DFT results

| Formula | Case | Method | Remark | Result |
|---|---|---|---|---|
| interstitial H in non-crystalline In-Nb oxide of metal ratio In:Nb = 5:1 | per-site values, averaged | HISS | a learned potential made the glass; not checked against measurements; in r2SCAN it would probably ionise first at some sites | lowest single-hop barrier (charge -1, H moves among the metals) 1.04 eV |
| interstitial H in non-crystalline In-Si oxide of metal ratio In:Si = 14:1 | per-site values, averaged | HISS | a learned potential made the glass; not checked against measurements; in r2SCAN it would probably ionise first at some sites | lowest single-hop barrier (charge -1, H moves among the metals) 0.86 eV |
| interstitial H in amorphous In-Al oxide (In:Al = 2:1) | mean over sites | DFT (r2SCAN) | a learned potential made the glass; not checked against measurements; in r2SCAN it would probably ionise first at some sites | lowest single-hop barrier (charge -1, H moves among the metals) 0.80 eV |
| an O vacancy holding one H in amorphous Sn-Zn oxide (Sn:Zn = 2:1) | mean over sites | hybrid DFT (HSE06) | a learned potential made the glass; not checked against measurements; in r2SCAN it would probably ionise first at some sites | lowest single-hop barrier (charge +1, from H on metal to a hydroxyl) 1.09 eV |
| chlorine incorporated in place of oxygen in an amorphous oxide of In, Ga and Zn in the atomic ratio 4:1:1 | per-site values, averaged | DFT (r2SCAN) | a learned potential made the glass; not checked against measurements; a lower hop is often missed; one hop doesn't show how mobile it is; the sites that gave a value needn't be typical | lowest single-hop barrier (charge +1, Cl moves to another place) 1.10 eV |
| interstitial O in non-crystalline In-Zn oxide of metal ratio In:Zn = 1:5 | per-site values, averaged | HSE06 (relaxed in HSE06) | a learned potential made the glass; not checked against measurements; it may sooner change its charge at most sites; a lower hop is often missed | lowest single-hop barrier (charge -2, the spare oxide ion moves on) 1.14 eV; lowest single-hop barrier (charge 0, the O-O bond passes to another pair of O) 1.38 eV |
| F on O's site in amorphous In-Ga-Zn oxide (In:Ga:Zn = 1:3:6) | mean over sites | DFT (r2SCAN) | a learned potential made the glass; not checked against measurements; a lower hop is often missed; one hop doesn't show how mobile it is | lowest single-hop barrier (charge +1, F moves to another place) 1.32 eV |
| H_i in a-In-Ga-Mg-O (In:Ga:Mg = 1:1:1) | per-site values, averaged | DD-PBE0 | a learned potential made the glass; not checked against measurements | lowest single-hop barrier (charge +1, the proton moves to another O) 0.74 eV |
| interstitial H in non-crystalline Sn-Zn oxide of metal ratio Sn:Zn = 1:1 | mean over 5 sites with 2 Sn around the hydroxyl's O | hybrid DFT (HSE06) | a learned potential made the glass; not checked against measurements | lowest single-hop barrier (charge +1, the proton moves to another O) 0.65 eV |
| O vacancy capturing one H in amorphous In-W-O (In:W = 5:1) | average of 3 sites, each coordinated by 2 In | hybrid DFT (HSE06) | a learned potential made the glass; not checked against measurements; in r2SCAN it would probably ionise first at some sites | lowest single-hop barrier (charge +1, from H on metal to a hydroxyl) 0.97 eV |